DFT results

otherwise H-terminated Si(110), band of the Si-H stretch of SiH bonded to three Si (3 modes per cell) at the reacting site before the step Cl* + H* → HCl(g) (at two bonded surface atoms (Si-Cl and Si-H)), 1.3 nm² cell; r²SCAN+rVV10; d_avg of the bonds involved in the stretching mode 1.492 Å; Cartesian IFC between the bonded atoms in the bond direction 16.1 eV/Å²
α-cristobalite SiO2(101) with a single-silanol density of 4.9 nm⁻², band of the antisymmetric Si-O stretch of O bonded to C and Si (mixed with the skeletal bend at Si bonded to C and three O; one mode per cell) at the reacting site after the step O-H* + Si(nPr)(OMe)3 → O-Si(nPr)(OMe)2* + MeOH, 1.6 nm² cell; rev-vdW-DF2 (remark: the product may have lower forms); d_avg of the bonds involved in the stretching mode 1.656 Å